Computed values

Calculations on single-layer GaSe stacked on polar single-layer Ga2Se3 with the α-In2Se3 structure (1×1-on-1×1 interface, polar layer strained to the common lattice, its dipole toward GaSe relative to its dipole pointing away) with rev-vdW-DF2 (remark: not checked against measurements; sensitive to the choice of valence shells) yield a ΔE of 1.07 meV/Å^2.